* CdAg₄Ge₂S₇ in Cc, As_{S} (site 2 of 7), 1 in 14: HSE06 calculated maximum bandgap in the neighbourhood of the Fermi energy 0.806 eV, calculated electronic gap between occupied and empty levels 0.806 eV, net spin magnetic moment per cell 1 μB, maximum spin magnetic moment on a single atom 0.312 μB
* Al₂CoS₄ in I4₁/amd, Ge_{Al}, 1 in 8: HISS (remark: not the ground state; doubtful: the moment doesn't fit the electron count, so bands are partly filled on this k-mesh) calculated maximum bandgap in the neighbourhood of the Fermi energy 1.014 eV, calculated electronic gap between occupied and empty levels 0.000 eV, net spin magnetic moment per cell 11.5 μB, maximum spin magnetic moment on a single atom 2.596 μB